DFT results

the perovskite compound CdTiO3 (stress-free, space group Pna21) was studied in GGA-PBEsol (remark: not checked against measurements), where its lowest zone-center optical phonon (20-atom cell, no LO-TO splitting) equals 83 cm-1 and its highest zone-center optical phonon (20-atom cell, no LO-TO splitting) equals 767 cm-1.

HI on the Si(100)-(2×1):Cl surface, one Cl on every dimer atom (coverage 0.85 per nm², intact) was studied in r2SCAN+rVV10, where its net Bader charge on the adsorbate equals 0.01 e and its vacuum level shift on adsorption equals 0.12 eV.

Within HSE06 ΔSCF on r2SCAN+rVV10 geometries, an O atom (in C4H10AlO4; bonded to 2 O) of the adsorbed product of the step O-AlMe(OiPr)* + O3 → O-Al(OiPr)(CH2-OOOH)* (earlier: AlMe2(OiPr) monomer binds at O-H and loses Me as CH4) on OH-terminated α-cristobalite SiO2(101) bearing 4.9 single Si–OH groups per square nanometer (coverage 0.61 per nm²) (remark: not checked against measurements; the product may have lower forms; less sure, as electrons probably drifted into a level that the hole pulls down) is found to have a core-level O 1s binding-energy shift (relative to O bonded to 2 O in gaseous O3) of -6.09 eV.

gas-phase negative ion formation via e⁻ + SiHBr → SiBr + H⁻ was studied in B2GP-PLYP-D3(BJ)//ωB97X-D3(BJ) (remark: not checked against measurements), where its thermochemical threshold energy at 0 K equals 2.47 eV.

gaseous GaMe2(GeH3) (name: (germyl)dimethylgallium) was studied in B2GP-PLYP-D3(BJ)//ωB97X-D3(BJ) (remark: not checked against measurements), where its vertical ionization energy equals 9.01 eV, its adiabatic ionization energy equals 8.09 eV, its adiabatic electron affinity equals 0.40 eV and its anion vertical detachment energy equals 1.19 eV.

Within HSE, N_O-Zn_Ga in InGaZnO4 [P2/m, monoclinic] (Ga and Zn ordered in rows, charge +1, spin 1/2, on the O site with 2 Ga and 2 Zn at a mean 1.99 Å, about Cs symmetry) (remark: this charge is never the stable one) is found to have a net spin on all the Ga atoms of 0.00 electrons, a net spin on all the In atoms of 0.00 electrons, a net spin on all the N atoms of 0.54 electrons, a net spin on all the O atoms of 0.40 electrons and a net spin on all the Zn atoms of 0.06 electrons.

the gas-phase dissociative electron attachment e⁻ + MoCl5(NMe3) → MoCl5⁻ + NMe3 was studied in r2SCAN-D4//ωB97X-D3(BJ) (remark: not checked against measurements), where its thermochemical threshold energy at 0 K equals -3.05 eV.

Within r2SCAN on HSE06 geometries, the point defect F_i in bixbyite In2O3 (charge 0, spin 1/2, about C1 symmetry, nucleus: In with 6 O at 2.11 to 2.24 Å, 4.64 Å from the atom with the most spin) is found to have a quadrupole coupling eQVzz/h of ¹¹⁵In of 107 MHz and a net spin on the atom (in its Voronoi cell) of 0.001 electrons.

the elementary step SiF3CH3* + * → SiF2CH3* + F* on W(110) was studied in r2SCAN+rVV10//rev-vdW-DF2 (remark: the same calculation in rev-vdW-DF2 missed its lab check; DFT didn't follow the whole path), where its activation barrier from the adsorbed reactant equals 0.22 eV and its energy of the transition state relative to the gas-phase reactant equals -0.22 eV.

the surface reaction CH3OH* → CH3O* + H* on the Al-terminated γ-TiAl(110) surface was studied in optB88-vdW//rev-vdW-DF2 (remark: the same calculation in rev-vdW-DF2 missed its lab check), where its activation barrier from the adsorbed reactant equals 0.34 eV and its energy of the transition state relative to the gas-phase reactant equals -0.39 eV.

gaseous TaCl5(NMe3) (name: pentachloro(trimethylamine)tantalum) was studied in PBE0-D3(BJ)//ωB97X-D3(BJ) (remark: not checked against measurements), where its vertical ionization energy equals 10.07 eV, its adiabatic ionization energy (the cation is in loosely held pieces) equals 8.18 eV, its vertical electron affinity equals 1.92 eV, its adiabatic electron affinity equals 2.21 eV and its anion vertical detachment energy equals 2.46 eV.

rock-salt MgO with 2 Ba for Mg in 16 formula units (one quasi-random cell, stress-free, space group Fmm2, pseudocubic axes a ≤ b ≤ c, single domain at 0 K and fixed strain) was studied in DFT-LDA (remark: not checked against measurements; the rock-salt cell is partly reconstructed; r2SCAN+rVV10 misses the rise in permittivity seen in real (Be,Mg)O films), where its permittivity between fields of ±1 MV/cm (along c) equals 12.6, its polarization induced by 1 MV/cm (along c, in the stiffer sense) equals 1.01 μC/cm², its energy density stored at 1 MV/cm (along c, in the stiffer sense) equals 0.51 J/cm³, its polarization induced by 1 MV/cm (along c, in the softer sense) equals 1.04 μC/cm² and its energy density stored at 1 MV/cm (along c, in the softer sense) equals 0.52 J/cm³.

Within r²SCAN, CsCl-type RuAl(110) roughened by 0.25 monolayer of its own atoms on random lattice sites (mean of 2 samples, 101 Å² surface cell) (remark: not checked against measurements) is found to have a fraction of reflected electrons that keep their in-plane wavevector of 0.45 and a fraction of electrons reflected into another band of 0.40.

(cyclopentadienyl)trimethoxohafnium adsorbed on a-HfO2 with a surface OH coverage of 6.7 per nm² (1.19 nm² cell) was studied in optB88-vdW//r2SCAN+rVV10 (remark: not checked against measurements; one patch of a glass that a learned potential made), where its molecular adsorption energy (negative if bound) equals -2.66 eV.

Within RPBE-D3//r2SCAN+rVV10, HNMe2 adsorbed on 4H-SiC(0001), with one H on each top Si atom (coverage 1.02 per nm², intact) (remark: not checked against measurements) is found to have an adsorption energy (negative if bound) of -0.24 eV.

Within optB88-vdW//r2SCAN+rVV10, HfCl4 adsorbed on a full inhibitor layer of trimethoxy(propyl)silane (bound by Si(nPr)(OMe)3 → SiC5H13O2* + CH2O* + ½ H2; 2.0 per nm²), less one molecule per cell, on clean Mo(110) surface (1.54 nm² cell) (remark: not checked against measurements; it binds more strongly between the inhibitors) is found to have a molecular adsorption energy (negative if bound) of -2.43 eV.

an isolated pair of neutral Br and Cd atoms (lowest electronic state found, the interaction energy over the bare nuclei's repulsion) was studied in scalar-relativistic r2SCAN (remark: not checked against measurements), where its screening function (0.3 Å apart) equals 0.125, its screening function (0.35 Å apart) equals 0.0990, its screening function (0.4 Å apart) equals 0.0802, its screening function (0.45 Å apart) equals 0.0637, its screening function (0.5 Å apart) equals 0.0507 and its screening function (0.6 Å apart) equals 0.0341.

Within r2SCAN+rVV10, monolayer SnS in the SnS-type structure (at +2% strain along the zigzag axis with the other axis held, uniform polarization reversal at fixed lattice, s is the path length over all atoms) (remark: not checked against measurements) is found to have a polar displacement of the metals along the armchair axis at s = 0.15 Å of 0.34 Å, a polar displacement of the metals along the armchair axis at s = 0.31 Å of 0.24 Å, a polar displacement of the metals along the armchair axis at s = 0.49 Å of 0.11 Å, a polar displacement of the metals along the armchair axis at s = 0.62 Å of 0.04 Å and a polar displacement of the metals along the armchair axis at s = 0.79 Å of 0.00 Å.

an added hydrogen atom in amorphous Ir45Ta55 (mean over cells, most stable site half filled in equilibrium with ideal H2 gas) was studied in r²SCAN (remark: this method missed its lab check on diffusion barriers; a learned potential made the glass), where its log10 of the gas pressure in bar (25 °C) equals -6.7, its log10 of the gas pressure in bar (100 °C) equals -4.0 and its log10 of the gas pressure in bar (400 °C) equals 1.0.

a V_O filled by two H in amorphous In-Zn-O, In:Zn = 1:3 was studied in HSE06 (relaxed in HSE06) (remark: a learned potential made the glass; not checked against measurements; in r2SCAN it would probably ionise first at some sites; a larger cell would probably lower r2SCAN's barrier at some sites), where its standard deviation over sites of the lowest single-hop barrier (charge 0, from two H on metals to one H on metal and a hydroxyl) equals 0.32 eV.

gaseous MoBr(CO)2⁺ (triplet, cation of: bromodicarbonylmolybdenum) was studied in ωB97X-D3(BJ) (remark: a ground state's spin is unsure), where its Hirshfeld charge on the Mo atom equals 0.75 e, its Hirshfeld charge on the Br atom equals 0.03 e, its Hirshfeld charge on each carbonyl ligand equals 0.11 e, its Hirshfeld spin population on the Mo atom equals 1.55, its Hirshfeld spin population on the Br atom equals 0.25 and its Hirshfeld spin population on each carbonyl ligand equals 0.10.

F added to a threefold-coordinated C atom (bonded to three Si) near the 4H-SiC(0001)–Al2O3 interface (1.1 Å into the 4H-SiC from interface 2, the C face, (000-1), of 4H-SiC against Al2O3) was studied in HISS (remark: one site in one model; the site was built around H, so may be tight; a lower structure may be missing; the passivant also bonds to other atoms; not checked against measurements), where its passivation reaction energy (negative if exothermic) exchanging atoms with F2 molecules (Fermi level at mid-gap of 4H-SiC) equals -2.63 eV and its passivation reaction energy (negative if exothermic) from HF, releasing 1/2 H2 (Fermi level at mid-gap of 4H-SiC) equals 0.41 eV.

Within PBEsol ΔSCF on r2SCAN+rVV10 geometries, an O atom (bonded to Si and 2 Ni of the surface) of reacted O3 (split into O (on Si) and 2 × O (on Ni and Si)) on bare NiSi(010), in the setting Pnma, whose b is the shortest axis (coverage 0.89 per nm²) (remark: not checked against measurements; the thin slab distorts; the surface is metastable, as it has a lower form; other products may be lower) is found to have a core-level O 1s binding-energy shift (relative to O bonded to O in gaseous O3, after adding the adsorbate-free surface's work function) of -6.53 eV.

In-substituted wurtzite Al0.75Sc0.25N (16.7% cation-site substitution) (stress-free, one quasi-random Al28Sc12In8N48 cell) was studied in GGA-PBEsol, where its static permittivity perpendicular to c (at fixed strain) equals 10.18 and its static permittivity along c (at fixed strain) equals 12.90.

An O atom (bonded to 3 In and 1 Ga; 2.16 Å from the defect) at interstitial H (charge -1; as H on metal; nearest metals In at 1.8 Å, In at 2.2 Å, Ga at 2.3 Å, In at 2.6 Å and Ga at 3.5 Å) in amorphous In-Ga-O with In:Ga = 2:1 was studied in r²SCAN (remark: not checked against measurements; a learned potential made the glass; usually not the lowest form at this charge; without the cell's charged background, about 0.2 eV higher per unit of positive charge; with the core hole its sign may differ), where its initial-state O 1s binding-energy shift (relative to its element's mean in the defect-free film) equals 0.36 eV and its initial-state O 1s binding-energy shift (relative to the same atom without the defect) equals 0.02 eV.

Within CCSD(T)//ωB97X-D3(BJ), the gas-phase dissociative electron attachment e⁻ + InHBr → InH⁻ + Br (remark: not checked against measurements) is found to have a thermochemical threshold energy at 0 K of 1.82 eV.

Within DD-r2SCAN, the point defect Co_La in hexagonal La2O3 (in its lowest form at each charge) (remark: the supercell may bias an open shell's anisotropy; not checked against measurements) is found to have a lowest principal value of the elastic dipole (positive if it expands the crystal) (charge -1, Fermi level at the valence band top) of -5.5 eV, a middle principal value of the elastic dipole (positive if it expands the crystal) (charge -1, Fermi level at the valence band top) of -5.4 eV and a highest principal value of the elastic dipole (positive if it expands the crystal) (charge -1, Fermi level at the valence band top) of 0.2 eV.

Within scalar-relativistic ωB97M-V, an isolated Br⁰–Pb⁰ atom pair (lowest electronic state found, spin-unrestricted) (remark: unlike r2SCAN's) is found to have a net number of unpaired spins (0.7 Å apart) of 1.

The reaction [C5H7O2]* + HfCp2Cl2 → Cl* + [C5H7O2]Hf(C5H5)2Cl (HfCp2Cl2 = dichlorobis(cyclopentadienyl)hafnium) at a full inhibitor layer of acetylacetone (enol) (bound by Hacac + NH2* → C5H7O2* + NH3; 3.4 per nm²) on amorphous Si3N4 with 4.3 NH2 and 4.3 NH per nm² (1.16 nm² cell, gas at 10 Pa) was studied in transition-state theory on r2SCAN+rVV10 (remark: not checked against measurements; from a constrained structure, not a true saddle; its edge-sharing tetrahedra may be unusually reactive; one patch of a glass that a learned potential made; the slab has a lower form; with estimated vibrations), where its Arrhenius activation energy of the reaction from the adsorbed state (250 °C) equals 5.72 eV, its log10 of the prefactor of the reaction from the adsorbed state in s⁻¹ (250 °C) equals 11.3, its log10 of the rate constant of the reaction from the adsorbed state in s⁻¹ (250 °C) equals -43.7 and its log10 of the reaction probability per collision (250 °C) equals -55.4.

the scission of the germanium–oxygen bond in Ge(OH)2F-OSiH3 (a molecular model for the oxide of SiGe) by HF in water (3 further explicit waters, etchant at 1 mol/L, associative path) was studied in PBE0-D3(BJ)/SMD//B3LYP-D4 (remark: this method missed its lab check), where its Gibbs energy of the fourth intermediate relative to the separated reactants (adduct, 25 °C) equals 35.2 kJ/mol, its Gibbs energy of the fifth transition state relative to the separated reactants (Ge-O breaks, 25 °C) equals 38.5 kJ/mol and its Gibbs energy of the product complex relative to the separated reactants (25 °C) equals 12.0 kJ/mol.

Interstitial F in CaF2 [Fm-3m] (in its lowest form at each charge) was studied in DD-r2SCAN (remark: the supercell may bias an open shell's anisotropy; not checked against measurements), where its slope of the formation energy with tensile biaxial strain in the (001) plane (charge 0) equals -51 meV/%, its slope of the formation energy with tensile strain under uniaxial stress along [110] (charge 0, minimum over orientations) equals -34 meV/% and its slope of the formation energy with tensile strain under uniaxial stress along [110] (charge 0, maximum over orientations) equals 5 meV/%.

An In atom (bonded to 4 O and 1 H; to 5 O without the defect; 1.97 Å from the defect) at interstitial H (charge -1; as H on metal; nearest metals In at 1.8 Å, In at 2.0 Å, Ga at 2.4 Å, In at 2.9 Å and In at 3.5 Å) in amorphous In-Ga-O with In:Ga = 3:1 was studied in LAK on r2SCAN geometries (remark: such values missed their lab check, which had only other elements; a learned potential made the glass; usually not the lowest form at this charge; includes a lasting rearrangement of the glass), where its quadrupole coupling C_Q of ¹¹⁵In equals 359 MHz.